Computed values

HSE06 + SOC predicts that electrons in GeS2 (I-42d) has a Seebeck coefficient α for a doping density of 1e+18/cm³ at 900 K of -756 μV/K, a Seebeck coefficient α for a doping density of 1e+19/cm³ at 900 K of -557 μV/K, a Seebeck coefficient α for a doping density of 1e+20/cm³ at 900 K of -362 μV/K and a Seebeck coefficient α for a doping density of 1e+21/cm³ at 900 K of -188 μV/K. HSE06 + SOC predicts that n-type conduction in ordered Cu2Cd0.5Zn0.5SnS4 (P-42m) has a Seebeck coefficient α for a doping density of 1e+18/cm³ at 900 K of -419 μV/K, a Seebeck coefficient α for a doping density of 1e+19/cm³ at 900 K of -231 μV/K and a Seebeck coefficient α for a doping density of 1e+20/cm³ at 900 K of -101 μV/K. HSE06 + SOC gives p-type carriers in TiMg6O8 (Fm-3m) a Seebeck coefficient α for a doping density of 1e+18/cm³ at 900 K of 876 μV/K, a Seebeck coefficient α for a doping density of 1e+19/cm³ at 900 K of 678 μV/K, a Seebeck coefficient α for a doping density of 1e+20/cm³ at 900 K of 479 μV/K and a Seebeck coefficient α for a doping density of 1e+21/cm³ at 900 K of 280 μV/K. r2SCAN + SOC gives p-type carriers in Cs2SiS3 (C2/m) (remark: The holes are so heavy that they may hop rather than move in bands, which the calculation assumes) a Seebeck coefficient α for a doping density of 1e+18/cm³ at 900 K of 806 μV/K, a Seebeck coefficient α for a doping density of 1e+19/cm³ at 900 K of 608 μV/K, a Seebeck coefficient α for a doping density of 1e+20/cm³ at 900 K of 410 μV/K and a Seebeck coefficient α for a doping density of 1e+21/cm³ at 900 K of 211 μV/K. HSE06 + SOC predicts that holes in BaS3O9 (P21) (remark: The holes are so heavy that they may hop rather than move in bands, which the calculation assumes) has a Seebeck coefficient α for a doping density of 1e+18/cm³ at 900 K of 807 μV/K, a Seebeck coefficient α for a doping density of 1e+19/cm³ at 900 K of 609 μV/K, a Seebeck coefficient α for a doping density of 1e+20/cm³ at 900 K of 410 μV/K and a Seebeck coefficient α for a doping density of 1e+21/cm³ at 900 K of 206 μV/K. r2SCAN + SOC predicts that n-type conduction in ordered W0.75Mo0.25Se1.5S0.5 (P3m1) (remark: The undoped crystal's own electrons and holes change the coefficient by 10 μV/K or more up to 10¹⁸ per cm³ at 600 K and up to 10¹⁹ at 900 K, and the second set's often at heavier doping and lower temperature too. Those values hang on the gap, and on giving electrons and holes the same relaxation time. r2SCAN usually makes a gap too narrow. HSE06 gives these bands a gap of 0.78 eV) has a Seebeck coefficient α for a doping density of 1e+18/cm³ at 900 K of -152 μV/K, a Seebeck coefficient α for a doping density of 1e+19/cm³ at 900 K of -302 μV/K, a Seebeck coefficient α for a doping density of 1e+20/cm³ at 900 K of -157 μV/K and a Seebeck coefficient α for a doping density of 1e+21/cm³ at 900 K of -77 μV/K. r2SCAN + SOC predicts that p-type carriers in beta-SeO2 (Pmc21) has a Seebeck coefficient α for a doping density of 1e+18/cm³ at 900 K of 799 μV/K, a Seebeck coefficient α for a doping density of 1e+19/cm³ at 900 K of 601 μV/K, a Seebeck coefficient α for a doping density of 1e+20/cm³ at 900 K of 404 μV/K and a Seebeck coefficient α for a doping density of 1e+21/cm³ at 900 K of 217 μV/K. r2SCAN + SOC gives holes in NaGe3P3 (Pmc21) a Seebeck coefficient α for a doping density of 1e+18/cm³ at 900 K of 706 μV/K, a Seebeck coefficient α for a doping density of 1e+19/cm³ at 900 K of 510 μV/K, a Seebeck coefficient α for a doping density of 1e+20/cm³ at 900 K of 312 μV/K and a Seebeck coefficient α for a doping density of 1e+21/cm³ at 900 K of 120 μV/K.